Computed values

Compound	Case	Method	Remark	Stable charge with the Fermi level at the VBM of Si0.75Ge0.25 [e]	Stable charge with the Fermi level at the CBM of Si0.75Ge0.25 [e]
near-interface Si vacancy in SiO2/Si0.75Ge0.25(001) with the Si0.75Ge0.25 strained to match Si	at a depth of 0.9 Å in the Si0.75Ge0.25 from interface 1, with 2 O + 2 Si as nearest neighbors	TASK	one site in one model; shallow levels aren't counted; the defect moves or rebonds away from this site; includes a wider rearrangement of the stack	0.00	-1
N on Si's site near the interface of pseudomorphic Si0.75Ge0.25 on Si(001)	2.4 Å into the Si0.75Ge0.25 from interface 1, site bonded to 4 Si	HSE06	one site in one model; shallow levels aren't counted	1	-1